Computed values

| Crystal | Space group | System | Theory | Remark | Result |
|---|---|---|---|---|---|
| T-phase (P42/nmc) Hf0.5Zr0.5O2 (101) film with 5 layers of metal ions and vacuum on both sides | - | indexed using lattice parameters 3.6, 3.6 and 5.2 Å, alternating planes of hafnium and zirconium, uptake of 3 NH3 per 45 Å² cell on each face | one-shot HSE06 on r²SCAN+rVV10 orbitals and geometries | not checked against measurements; the bare film is only metastable; it may have no barrier to the lower form; only metastable | total-energy change on adsorption per NH3 added to the pristine slab (negative if stabilizing) -0.757 eV |
| Si-for-Al substitution at the NiAl(110)‖w-AlN(000-1) (N-terminated) coincidence interface | - | solute at its lowest-energy site, one per 0.93 nm², with AlN strained 3.7% and -2.7% to fit a 8:11 surface-cell match at 12.4° rotation | r²SCAN | an idealized interface, with no sites tried inside the AlN | shortest Si-Ni distance from the solute 2.26 Å; shortest Si-Al distance from the solute 2.57 Å; net Bader charge of the Si solute -0.14 e; Voronoi cell volume of the Si solute 12.9 Å3 |
| amorphous Ga-Zn-O with Ga:Zn = 1:5 | - | O atom (bonded to 1 Ga and 3 Zn; 3.21 Å from the defect) at an O vacancy holding one H (charge +1; as H on metal; the missing O was bonded to 1 Ga and 3 Zn; nearest metals Zn at 1.9 Å, Ga at 2.0 Å, Zn at 2.0 Å, Zn at 2.4 Å and Zn at 3.1 Å) | r²SCAN | such values missed their lab check; a learned potential made the glass; the sign means little, as η is near 1 | ¹⁷O quadrupole coupling constant (C_Q) -1.73 MHz; η (EFG) 0.94 |
| NH2/NH-terminated β-Si3N4(10-10) (4.5 NH2/nm², 4.5 NH/nm²) | - | etch step (*N)SiF3 + HF(g) + H2O(g) → *NH + H2O(g) + SiF4(g) (HF breaking the last Si-N back bond, with H2O as the proton's relay; once the site has reacted with 2 HF; the site also has a dative bond to *NH2), cell area 1.32 nm² | rev-vdW-DF2//r²SCAN+rVV10 | r2SCAN+rVV10 missed its lab check on barriers | activation barrier relative to the adsorbed reactants 1.05 eV; saddle-point energy relative to the separated-reactant asymptote -0.43 eV; backward activation energy Ea,b (adsorbed products as reference) 1.37 eV; maximum energy increase from any state to any later state along the reaction path, counting desorption 1.43 eV |
| surface reaction Al(C2H5)2Cl* → Al(C2H5)Cl* + C2H5* over Al-terminated D0_23-ZrAl3(110) | - | - | RPBE//rev-vdW-DF2 | no saddle was found on the path | peak energy of the proposed reaction pathway with respect to the adsorbed reactant 0.03 eV; E_max of the proposed path vs. gas-phase reactant -0.47 eV |
| monoclinic Ga2O3 (β phase, C2/m) with a substitutional Ta density of 9.5×10²⁰/cm³ (2.5% of the Ga lattice sites) | - | periodic neutral impurity centers of C1h symmetry, 6 O in the first coordination shell, pristine r2SCAN lattice vectors, non-SOC calculation | TASK on r²SCAN geometries | not checked against measurements | EV(doped) − EV(undoped) with the host cores aligned -0.047 eV; spectral weight retained by the valence band edge 96 %; Ta share of the VB edge 0.0 %; VBM spin splitting (minority − majority) 0.000 eV; conduction-band shift ΔEc relative to the undoped crystal, aligned at the host cores 0.007 eV; retained spectral weight at the conduction band minimum (CBM) 92 % |
| periodic bulk crystal of SnF4 | I4/mmm | etch reaction SnF4(s) + 3 H2(g) → SnH3F(g) + 3 HF(g) | HSE06-D3(BJ)//r²SCAN+rVV10 | only r2SCAN+rVV10 has a lab check's verdict | overall energy of reaction per atom etched 2.26 eV |
| Nb4N3 | I4/mmm | F trapped at a vacancy of Nb, the lowest of the inequivalent Nb sites, F next to 5 Nb and 12 N, including the vacancy's formation, F taken from F2 gas, removed Nb referred to the pure element | PBEsol on rescaled r²SCAN geometries | not checked against measurements | heat of solution without zero-point correction -0.70 eV; dissolution energy with r2SCAN zero-point correction -0.69 eV |
| (OH + H)/Si(100)-(2×1) (one pair per dimer, all OH on one side of the row) | - | O atom (in C4H12O4Ti; bonded to C and Ti; accepting an H bond from O) of reacted Ti(OMe)4 (turned into C4H13O5Ti (with OH from the slab, on Si)), at a coverage of 0.85/nm² | PBEsol ΔSCF on r²SCAN+rVV10 geometries | its lab check passed, but had no case like this; the surface is metastable, as it has a lower form; other products may be lower | O 1s BE (vs. E_vac of the adsorbate-free surface, one-point calibration to experiment) 535.76 eV |
| interstitial O atom just below the stepped (10-15) surface of ruthenium | - | least tightly bound of 15 adsorbed O per cell (14.8 per nm²), incorporated at its most favorable site 2.15 to 4.3 Å into the slab, with the others kept on the surface | rev-vdW-DF2 | this method missed its lab check on pure metals | ΔE relative to on-surface O 2.65 eV |
| isolated Cu adatom on Cu(100) with in-surface Sn at a concentration of 1/4 ML | - | - | GGA-PBEsol | not checked against measurements; the adatom is partly embedded, or the surface buckles under it; the added element's arrangement is assumed | barrier for replacement of a surface-layer atom by the adatom (exchange process) 0.359 eV |
| MgSiO3 in the amorphous state | - | reaction Mg-O + NH3 → Mg-NH2 + H-O of one molecule with one Mg-O bond, one scissile bond of 1.91 Å picked for a low-energy TS, attacked Mg centre bearing 5 O, departing O bearing 1 Si and 2 Mg at 88° and 170° to the scissile bond | r²SCAN+rVV10 | barely checked against measurements; a learned potential made the glass; other bonds change too; probably about 0.2 eV too low, to judge by coupled cluster on molecules; the search is unsure in glasses with a metal; includes the molecule's move from another atom, where it may react more easily; the attacked bond doesn't fully break | reaction barrier measured from the molecule's most stable state beside the bond 1.20 eV |
| surface reaction Hf(NH)F2_ads → Hf(NH)F_ads + F_ads on HfN(100), Hf/N termination | - | - | optB88-vdW//rev-vdW-DF2 | the same calculation in rev-vdW-DF2 missed its lab check | activation energy (Ea) relative to the adsorbed reactant state 0.85 eV |
| a-SiO2 with 2.1 OSiMe3/nm² and 2.1 OH/nm² | - | surface O atom (bonded to Si; accepting an H bond from O; 3.5 Å below the adsorbate-free surface's top heavy atom) beside reacted 1,3-dimethylimidazol-2-ylidene (turned into C5H9N2 (with H from the slab, with no bond to the surface)), at a coverage of 0.69/nm² | r²SCAN on r²SCAN+rVV10 geometries | one small patch, and a learned potential made the glass; the surface is metastable, as it has a lower form; other products may be lower | ground-state QTAIM charge of O -1.54 e; q_Bader(O) with the core hole (hole charge included) -0.85 e |
| AlCTa2 | P63/mmc, No. 194 | B(i) defect, most stable site, B takes a site of C and pushes that atom out, B next to 6 Ta, host C displaced off the lattice sites, B taken from α-rhombohedral B | RPBE on rescaled r²SCAN geometries | not checked against measurements; the lowest interstitial has a host atom off its site, which may take a high barrier to reach; in the undisturbed crystal it would dissolve less, bind to vacancies more strongly and perhaps move faster | heat of solution without zero-point correction 0.96 eV |
| ferroelectric orthorhombic HfO2 | - | Zr(Hf)-O(i) pair, charge -1, spin 1/2, about C1 symmetry, nucleus: Zr with 8 O at 2.05 to 2.32 Å, part of the defect, 4.3 Å from the atom with the most spin | PBEsol on HSE06 geometries | this charge is never the stable one; the isotropic part is numerically unsure by about 3 MHz; the electron may be partly the host's own; the isotropic part lacks core polarization | ⁹¹Zr Fermi contact term A_iso -5.63 MHz |
| a-InGaZnO4 cooled at a rate of 3 × 10¹² K/s | - | O atom (of a hydroxyl; neighbours Ga at 1.91 Å (which has 4 O), Ga at 1.93 Å (4 O); H at 0.980 Å; 0.98 Å from the defect) at interstitial H (charge -1; as a hydroxyl; nearest metals Ga at 2.4 Å, Ga at 2.4 Å, Zn at 2.6 Å, Ga at 3.2 Å and Ga at 3.3 Å) | LAK on r²SCAN geometries | such values missed their lab check; a learned potential made the glass; it may ionize in a larger cell; metals trap two of the electrons, and in HSE06 such forms are almost never as stable as charge +1 | ¹⁷O quadrupole coupling constant (C_Q) 7.04 MHz; η (EFG) 0.77 |
| AlInP2 | P-4m2, No. 115 | Ca(In) defect, at the chemical-potential limit giving the lowest formation energy, Δμ(Ca) = -2.4 eV, Δμ(In) = -0.52 eV (elemental references) | r²SCAN with HSE06 band edges | not checked against measurements | defect formation energy at the valence band maximum (q = 0) 2.39 eV; defect formation energy at the valence band maximum (q = -1) 2.75 eV; formation energy with the Fermi level at midgap 1.61 eV |
| Nb_Ge-doped rutile-type GeO2 (P42/mnm) at 2.08% Ge-site occupancy (7.5×10^20 cm^-3) | - | regularly spaced neutral dopants, constrained to the pristine r2SCAN cell, no SO coupling | TASK on r²SCAN geometries | not checked against measurements | doped-to-undoped conduction band velocity ratio at the filling level for one electron per dopant, corrected for supercell band folding 0.97; conduction-band spectral weight after unfolding, at the energy one electron per impurity atom would reach 96 %; Nb-projected weight of the conduction band at the EF expected for one electron per dopant 0.3 %; replaced-atom character of the undoped conduction band at the energy corresponding to a filling of one electron per dopant 1.2 % |
| ferroelectric LiO3Ta | - | Cu(i) defect | r²SCAN | the spin is unsure; a lower state may be missing | N_unpaired (q = 0) 1 |
| amorphous Ga-Zn-O with Ga:Zn = 1:2 | - | O atom (bonded to 2 Ga and 1 Zn at 1.85 to 2.01 Å), quenched sample no. 4, free of defects | r²SCAN with semicore states | such values missed their lab check; a learned potential made the glass | ¹⁷O quadrupole coupling constant (C_Q) 4.24 MHz |
| rutile GeO2 | P42/mnm | Al on Ge's site next to Sb on Ge's site, in its lowest form at each charge | DD-r²SCAN | not checked against measurements | P_min (q = 0), lowest principal value of the elastic dipole tensor Pij (P > 0 for expansion) 7.4 eV; intermediate principal elastic dipole component, charge 0 (sign convention: positive = expansive) 10.8 eV; elastic dipole tensor, max. principal value (q = 0, > 0 for expansion) 12.5 eV |
| the reaction SiBrN(CH3)2* → SiN(CH3)2* + Br* on Si/Ti-terminated C54-TiSi2(131) (axes a < b < c) | - | - | r²SCAN+rVV10//rev-vdW-DF2 | not checked against measurements; a pose with a barely broken bond is lower | ΔrE for separately adsorbed species -1.34 eV |
| monoclinic O2Zr | P21/c, No. 14 | Se(O) defect, charge -1, spin 1/2, on the O site with 3 Zr at a mean 2.09 Å, about C1 symmetry, nucleus: Zr with 7 O at 2.04 to 2.34 Å and 1 Se at 3.42 Å, 4.03 Å from the atom with the most spin | HSE | hardly checked against measurements for such a metal; the orbital term is left out, and may be large; the isotropic part lacks core polarization | ⁹¹Zr anisotropic hyperfine coupling constant b (A∥ = a + 2b) 0.86 MHz |
| CMo2 | Pbcn, No. 60 | Hf(Mo) defect | r²SCAN | - | Bader charge on Hf 1.63 e; local magnetic moment on Hf 0 Bohr magnetons; relaxation volume 4.3 Å3; nearest Hf–C separation 2.19 Å |
| α-AlF3 (11-20) surface | - | ligand transfer F* + Si(CH3)4 → CH3* + SiF(CH3)3, which hands CH3 to a top Al atom (originally bonded to 5 F), 1.39 nm² supercell | HSE06-D3(BJ)//r²SCAN+rVV10 | not checked against measurements | relative energy of the most stable bound configuration found, referenced to the separated reactants -1.26 eV; ΔE (most strongly bound state found → separated products) 1.43 eV |
| Mo(110)-(2×1)-O (θ = 1/2, 3-fold hollow sites) | - | surface Mo atom (bonded to O and 10 Mo, and to F of the adsorbate; 1.1 Å below the adsorbate-free surface's top heavy atom) beside intact adsorbed CF2, at a coverage of 0.89/nm² | r²SCAN on r²SCAN+rVV10 geometries | - | ground-state QTAIM charge of Mo 0.51 e; q_Bader(Mo) with the core hole (hole charge included) 0.07 e |
| NiSi2 | Fm-3m, No. 225 | migration of the vanadium interstitial | optB86b-vdW on r²SCAN geometries | not checked against measurements; a lower path may be missing | barrier to long-range 3D migration 5.24 eV; highest saddle-point energy along the V diffusion path relative to bulk V 4.70 eV |
| zircon-type HfO4Si | - | P(Si)-Ti(Hf) pair, charge -3, spin 1, about C1 symmetry, nucleus: Si with 4 O at 1.60 to 1.63 Å, 3.49 Å from the atom with the most spin | PBEsol on HSE06 geometries | the isotropic part lacks core polarization | ²⁹Si isotropic hf coupling (Axx + Ayy + Azz)/3 -6.33 MHz; ²⁹Si anisotropic HFCC A_aniso (A∥ = A_iso + 2A_aniso) -0.33 MHz |
| rutile O2Ti | - | H(i)-H(i) pair, charge 0, spin 1, about C1 symmetry, nucleus: Ti with 6 O at 1.99 to 2.04 Å, 7.49 Å from the atom with the most spin | DD-PBE0 on HSE06 geometries | hardly checked against measurements for such a metal; the orbital term is left out, and may be large | ⁴⁷Ti anisotropic hyperfine coupling b (A∥ = a + 2b) 5.20 MHz |
| commensurately strained Al0.25Ga0.75N on (0001) GaN | - | Ga atom (bonded to 3 N at 1.96 to 2.00 Å; 1.9 Å from the defect's centre; 6.1 Å into the Al0.25Ga0.75N from the interface at the N face (000-1) of GaN) at an N vacancy (charge 0; spin moment 1 μB; 6.1 Å into the Al0.25Ga0.75N from the interface at the Ga face (0001) of GaN) in a stack | PBEsol ΔSCF on HSE06 geometries | atoms' shifts narrowly missed their lab check; one small model of the interface; the alloy is an ordered stand-in; includes this model's interface dipole | initial-state part of ΔEB(Ga 2p) w.r.t. the mean EB of interior sites in GaN with the defect absent 0.33 eV; screening part of ΔBE(Ga 2p) vs. avg. BE inside defect-free GaN -0.53 eV |
| Ga-O bond scission by aqueous HF2⁻ in Ga(OH)2(H2O)-OSi(OH)3 (a model cluster for Ga silicate) | - | with 3 extra explicit water molecules and 1 M etchant, route where the new group first attaches to the metal | ωB97M-V/SMD//B3LYP-D4 | this method missed its lab check; the metal has fewer neighbors than in many solids, so may react far more easily than its film; the metal may hold too few waters; ωB97M-V's barriers on metals are below measured ones; forms with a further bridge, which can be much lower, were left out | log10 of the Eyring rate constant per bond (s⁻¹) at 25 °C and 1 M etchant 6.8 |